According to B3LYP-D4/C-PCM with no outer waters, [Bi(OH)2(H2O)4]⁺ dissolved in water (roughly octahedral, singlet) has a shortest bond length from Bi to hydroxide of 2.136 Å, a longest bond length from Bi to hydroxide of 2.148 Å, a shortest bond length from Bi to water of 2.483 Å and a longest bond length from Bi to water of 2.966 Å.